Computed values

AuCu3-type Sn3Pr / LDA (remark: 4f levels left out) / theoretical bandgap energy: 0.00 eV
Bi2O2S [Pnnm, #58] / HSE06 / theoretical bandgap energy: 1.57 eV
RbSbS3 [P21] / HSE06 / theoretical bandgap energy: 2.48 eV
fcc ScH2, NM calculation / r2SCAN / theoretical bandgap energy: 0.00 eV
Zn15CrHf16O48 [P1] / HSE06 / theoretical bandgap energy: 2.56 eV
ErNa2KI6 [C2, #5] / HSE06 (remark: 4f levels left out) / theoretical bandgap energy: 4.36 eV
SnZn24Mg7O32 [P1, #1] / r2SCANh / theoretical bandgap energy: 1.81 eV
GaFe31 [Fm-3m, #225] / r2SCAN / theoretical bandgap energy: 0.00 eV
CdAg2SiSeS3 [Pmn21, #31] / r2SCAN / theoretical bandgap energy: 1.24 eV
cinnabar (HgS) [P3221, #154] / HSE06 / theoretical bandgap energy: 2.35 eV [experiment: band gap = 2.0 eV (red form)]
Au2Ca [Imma, #74] / r2SCAN / theoretical bandgap energy: 0.00 eV
Ta2AgF12 [P-1, #2] / HSE06 / theoretical bandgap energy: 3.24 eV
orthorhombic Ba2SiO4 / HSE06 / theoretical bandgap energy: 6.48 eV
scheelite-type NaTcO4 [I41/a] / HSE06 / theoretical bandgap energy: 4.10 eV
ScCa2SbO6 [P21/c, #14] / HSE06 / theoretical bandgap energy: 5.78 eV
Ge4As2Te7 [R-3m, #166] / HSE06 / theoretical bandgap energy: 0.33 eV
Y2InGe2 [Cmmm] / r2SCAN / theoretical bandgap energy: 0.00 eV
Sn3Sr4O10 [Pbca, #61] / HSE06 / theoretical bandgap energy: 3.88 eV
Al2BeSiN4 [Pc, #7] / HSE06 / theoretical bandgap energy: 6.43 eV
AgYTe2 [P-421m, #113] / HSE06 / theoretical bandgap energy: 1.46 eV
AlCu4 [P213, #198] / r2SCAN / theoretical bandgap energy: 0.00 eV
ordered Mg0.5Cd0.5Te [R3m, #160] / HSE06 / theoretical bandgap energy: 2.15 eV
CuKTe [P63/mmc, #194] / an optimally tuned hybrid with spin-orbit coupling / theoretical bandgap energy: 2.16 eV
BiAlB2O6 [C2, #5] / HSE06 / theoretical bandgap energy: 5.63 eV
ordered Zr0.875Ti0.125O2 [P1, #1] / HSE06 / theoretical bandgap energy: 4.82 eV
Sn5Se6 [C2/m] / HSE06 / theoretical bandgap energy: 0.00 eV
In2TeSe [P-6m2] / G0W0 with spin-orbit coupling / theoretical bandgap energy: 0.80 eV
InAgS2 [P-4m2, #115] / an optimally tuned hybrid with spin-orbit coupling / theoretical bandgap energy: 1.57 eV [experiment: InAgS2 (orthorhombic): band gap = 1.98 eV (bulk value)]
antiperovskite Ca3SnO [Pm-3m] / r2SCAN (remark: without spin-orbit coupling) / theoretical bandgap energy: 0.14 eV
ReSn6La17O36 [P1, #1] / HSE06 / theoretical bandgap energy: 1.88 eV
CrCuAs2S6 [C2, #5] / HSE06 / theoretical bandgap energy: 1.65 eV
NbAlCa2O6 [Fm-3m, #225] / HSE06 / theoretical bandgap energy: 4.53 eV